First-principles data

When ZrSeTe (No. 186) is calculated with optB88-vdW (remark: doubtful), the density of states N(E) averaged over approximately E_F ± 0.2 eV is 0.147 states/eV per atom.

When Ta₂N (No. 141) is calculated with PET-OMAD-S (machine-learned potential), the V/N is 13.1 Å3/atom.